## CdTe, As–Cl defect pair (As_Te–Cl_Te), charge 0, atom: As with 4 Cd at 2.54 to 2.60 Å, part of the defect
r2SCAN meta-GGA results
QTAIM atomic charge of As in the ground state: -0.68 e

## GaAs, Be–vacancy defect pair (Be_Ga–Vac_As), charge +2, atom: As with 1 Be at 2.21 Å and 3 Ga at 2.45 to 2.47 Å, 2.2 Å from the defect
r2SCAN meta-GGA results
QTAIM atomic charge of As in the ground state: -1.02 e
change in As Bader charge relative to the perfect crystal: -0.35 e